DFT results

DFT (r2SCAN) predicts that MgPd2Ga [Fm-3m, No. 225] has a mean atomic volume of 14.9 Å³ per atom.

DFT (r2SCAN) predicts that CsLa6Ta11WO40 [P-1] has a heat of formation of -3.18 eV per atom.

hybrid DFT (HSE06) gives GaBAs2 [I-42d, No. 122] a theoretical VBM–CBM gap of 1.50 eV.

hybrid DFT (HSE06) gives BeCl2 [R3m, No. 160] a theoretical VBM–CBM gap of 4.86 eV.

r²SCAN+D4 gives As7P [R3m] an energy cost of exfoliation per unit area (ΔE_exf) of 12.8 meV/Å² and an exfoliation energy excluding the vdW contribution of -1.1 meV/Å².

DFT (r2SCAN) gives KPa3P4 [R-3m, No. 166] a net spin moment of 0.00 μ_B/atom.

DD-r²SCANH with spin-orbit coupling gives Tl4BeAl4Si2S13 [I-4c2, No. 120] a minimum direct energy gap less the fundamental gap with the dielectric-dependent hybrid DD-r²SCANH of 0.07 eV.

hybrid DFT (HSE06) predicts that Li2FeCrO4 [C2/m, No. 12] (remark: the magnetic order is undecided) has a maximum on-site magnetic moment of 4.01 Bohr magnetons, a μ_0M_s of 0.33 T and a lowest energy among non-FM spin configurations, referenced to FM of -40 meV per magnetic atom.

DFT (r2SCAN) predicts that Hf3CO4 [Pnma, No. 62] has a theoretical density of 11.61 g/cc, a formation energy with respect to competing phases of 275 meV per atom and a cohesive energy Ec of 7.61 eV per atom.

r²SCAN+rVV10 gives CdGa4Sb4Se [R3m, No. 160] a theoretical density of 5.59 g/cc, a formation energy with respect to competing phases of 7 meV per atom and a cohesive energy Ec of 3.04 eV per atom.

rev-vdW-DF2 predicts that La6GaTe5 [P-3m1] has a theoretical density of 6.45 g/cc, a formation energy with respect to competing phases of 45 meV per atom and a density of states at the Fermi level of 0.87 per eV per atom.

OFR2 gives Ni4Al3Si5 [R3m, No. 160] a theoretical density of 4.69 g/cc and a density of states at the Fermi level of 0.25 per eV per atom.

DFT (r2SCAN) predicts that WRe2Co [Cmcm] has a heat of formation of 0.12 eV per atom.

RPBE gives the (0001) Co15IrPt56 surface [P-31m, No. 162] (slab: large) an E_ads of H2O (RPBE) of -0.22 eV, an E_ads of NH3 (RPBE) of -0.93 eV and a difference in adsorption energies ΔΔE_ads(H2O − NH3) at the RPBE level of 0.71 eV.

DFT (LDA) gives Ir2Pt2Cu [P-3m1, No. 164] an incompressibility of 313 GPa.

r²SCAN+rVV10 predicts that SnGeTeS [R3m, No. 160] has an incompressibility of 37 GPa.